Simulation summary

1. the reaction cyclo[C(C(CH3)2)CHCHC(CH2)CHCH]* + O* → cyclo[C(C(CH2)(CH3))CHCHC(CH2)CHCH]* + OH* on Ru(0001): RPBE//rev-vdW-DF2 (remark: not checked against measurements) reaction energy at infinite separation of the adsorbed species 0.36 eV
2. gaseous TiCpH2, name: (cyclopentadienyl)dihydridotitanium: binary-encounter-Bethe (BEB) theory on Hartree-Fock orbitals with an ωB97M-V threshold (remark: not checked against measurements; Hartree-Fock's electronic state may differ from DFT's) total ionization cross section at an incident electron energy of 8 eV 0.166 Å², total ionization cross section at an incident electron energy of 10 eV 0.982 Å², total ionization cross section at an incident electron energy of 12 eV 2.21 Å², total ionization cross section at an incident electron energy of 15 eV 4.07 Å², total ionization cross section at an incident electron energy of 20 eV 7.35 Å², total ionization cross section at an incident electron energy of 30 eV 11.9 Å²
3. amorphous 2:1:2 indium-gallium-zinc oxide, In atom (bonded to 5 O at 2.10 to 2.28 Å), defect-free, quenched sample 2: r2SCAN with semicore states (remark: such values missed their lab check, which had only other elements; a learned potential made the glass) ¹¹⁵In quadrupole coupling C_Q (eQV_zz/h) -193 MHz
4. bare (0001) surface of α-Al2O3, C atom (in C2H6N; bonded to 3 H and N; one of 2 alike) of reacted Ta(NMe2)5 (split into C8H24N4Ta (on Al and O) and C2H6N (on Al)), coverage 0.73 per nm²: HSE06 ΔSCF on r2SCAN+rVV10 geometries (remark: not checked against measurements; other products may be lower) core-level C 1s binding-energy shift (relative to C bonded to 3 H and N in gaseous Ta(NMe2)5) -0.60 eV
5. pair of neutral Ar and Rb atoms in vacuum, lowest electronic state found, classical scattering by the repulsive part of the potential, Ar striking Rb at rest, by laboratory energy: scalar-relativistic r2SCAN (remark: not checked against measurements) cross-section for nuclear stopping at an energy of 147 eV 289 eV Å², cross-section for nuclear stopping at an energy of 440 eV 485 eV Å², cross-section for nuclear stopping at an energy of 1467 eV 761 eV Å², cross-section for nuclear stopping at an energy of 4402 eV 1090 eV Å²
6. the gas-phase reaction GeH3(hmds) → GeH2 + SiMe3(NHSiMe3), hmds: bis(trimethylsilyl)amido: transition-state theory on ωB97M-V//PBE0-D3(BJ) (remark: not checked against measurements) log10 of the first-order rate coefficient at the high-pressure limit, in s⁻¹, at 200 °C -12.3, log10 of the first-order rate coefficient at the high-pressure limit, in s⁻¹, at 300 °C -7.8, log10 of the first-order rate coefficient at the high-pressure limit, in s⁻¹, at 400 °C -4.7
7. CH3OH(ads) → CH3(ads) + OH(ads) on NbSi2(10-12) with Si termination: rev-vdW-DF2 (remark: not checked against measurements) reaction energy at infinite separation of the adsorbed species -1.91 eV
8. low-density amorphous InGaZnO4 (5.53 g/cm³), Zn atom (bonded to 4 O; 3.46 Å from the defect) at an O vacancy holding one H (charge +1; as H on metal; the missing O was bonded to 2 In and 1 Zn; nearest metals In at 1.9 Å, In at 2.0 Å, In at 3.2 Å, Zn at 3.4 Å and In at 3.4 Å): LAK on r2SCAN geometries (remark: such values missed their lab check; a learned potential made the glass; includes a lasting rearrangement of the glass) ⁶⁷Zn quadrupolar coupling constant C_Q -32.5 MHz
9. the aqueous cleavage of the Ge-O bond of GeH2(SiH3)-OH (a cluster model of SiGe) by acid hydrolysis with H3O⁺, 3 further explicit waters, etchant at 1 mol/L, associative path: ωB97M-V/SMD//B3LYP-D4 (remark: this method missed its lab check) Δ‡G at 25 °C (greatest increase from the reactants or any preceding local minimum) 32.3 kJ mol⁻¹, log10 of the pseudo-first-order Eyring rate constant per bond in s⁻¹ at 25 °C and 1 mol/L etchant 7.1, dilute-limit log k at 25 °C (k = second-order Eyring rate constant per bond in M⁻¹ s⁻¹) 7.1
10. Y + NH2 dissociation channel of the isolated Y(NH2) molecule: CCSD(T)//ωB97X-D3(BJ) (remark: not checked against measurements; an atom's spin-orbit lowering may be too small) D_0 4.36 eV
11. gas-phase dissociative ionization e⁻ + AlH2(OMe) → AlH2 + OCH3⁺ (rearranged) + 2 e⁻: ωB97M-V//ωB97X-D3(BJ) (remark: not checked against measurements) reaction threshold energy from thermochemistry at 0 K 12.14 eV
12. gas-phase dissociative electron attachment e⁻ + SiF2(OtBu) → SiF(OtBu)⁻ + F: r2SCAN-D4//ωB97X-D3(BJ) (remark: not checked against measurements) reaction threshold energy from thermochemistry at 0 K 4.67 eV
13. a-In-Ga-O (cation ratio In:Ga = 1:1), O atom (bonded to 3 In and 1 Ga at 1.87 to 2.52 Å), defect-free, quenched sample 2: HSE06 on r2SCAN geometries (remark: such values missed their lab check; a learned potential made the glass; the sign means little, as η is near 1) oxygen-17 quadrupolar coupling C_Q 2.73 MHz
14. gaseous ZnEt(OSiMe3), name: ethyl(trimethylsiloxo)zinc: ωB97M-V//ωB97X-D3(BJ) (remark: not checked against measurements; the ion is at best metastable) EA_ad -0.02 eV, vertical detachment energy of the anion 1.04 eV
15. vacuum-separated Hf0.5Zr0.5O2 (100) slab containing 6 cation planes and constructed from the non-centrosymmetric orthorhombic structure (space group Pca2_1), polar axis c, Hf and Zr in alternate planes, in-plane lattice relaxed, with areas as cut, bare, faces named by its polarization as cut: r2SCAN+rVV10 (remark: not checked against measurements; the film left that phase as it relaxed, and what it became depends on the search) lower principal in-plane strain from the bulk's lattice (positive if tensile) -5.98 %, higher principal in-plane strain from the bulk's lattice (positive if tensile) 7.44 %, energy gained by relaxing the in-plane lattice 113.8 meV per cation
16. wurtzite Al0.67Sc0.33N with 8.33% Y on the cation sublattice, (0001) film at 0% biaxial strain, one quasi-random Al28Sc16Y4N48 cell, uniform polarization reversal through the layered hexagonal structure: DFT-r2SCAN c-axis spontaneous polarization, half the polarization change on switching 102.5 μC/cm²